Simulation summary

Within r²SCAN+U, V2SrO4 in Pmmn is found to have a d_NN(V–O) of 1.98 Å and a d_NN(Sr–O) of 2.43 Å.
Cu3PtPd in C2/m was studied in r2SCAN, where its total DOS at the Fermi energy calculated with SOC equals 0.42 per eV per atom.
ordered Mg1.5Hg1.5Pd in P-62m was studied in r2SCAN, where its E_form equals -0.42 eV atom⁻¹.
Within r2SCAN, Ag2Pt7Sr3 in R-3m is found to have a number of electrons in occupied 5d states per Pt atom of 9.2, a centroid of the occupied Pt 5d PDOS (E_F = 0) of -3.00 eV, a number of electrons in occupied 4d states per Ag atom of 9.8 and a centroid of the occupied Ag 4d PDOS (E_F = 0) of -4.92 eV.
ZnZr4As in P4/mcc was studied in r2SCAN, where its unscreened free-carrier plasma energy ħω_p equals 3.13 eV, its minimum unscreened ħω_p over polarizations equals 2.92 eV, its ħω of the lowest plasmon equals 17.13 eV, its opaque-surface solar absorptance α_sol equals 42 %, its daylight transmittance of a 10 nm film equals 23 % and its hyperbolic bandwidth equals 0.00 eV.
Ga2Ag2Te3Se in C2 was studied in r²SCAN+rVV10, where its bulk modulus divided by modulus of rigidity equals 3.01, its longitudinal sound velocity equals 3.54 km s⁻¹, its shear sound velocity equals 1.70 km s⁻¹, its mean sound velocity v_m equals 1.91 km s⁻¹, its Debye temperature θ_D equals 186 K and its glass limit of κ_lat equals 0.41 W/m-K.
AlZnEr in P63/mmc was studied in r2SCAN, where its density of states at the Fermi level equals 0.60 per eV per atom.
Within r²SCAN+rVV10, Cs6Ho21S34Cl in C2/m (remark: 4f levels left out) is found to have a band gap pressure coefficient of -70.9 meV/GPa, a theoretical change in band gap per unit volumetric strain of 3.51 eV, a theoretical slope of the minimum direct gap vs. ln(V/V_0) of 3.61 eV and a bulk modulus B of 49.5 GPa.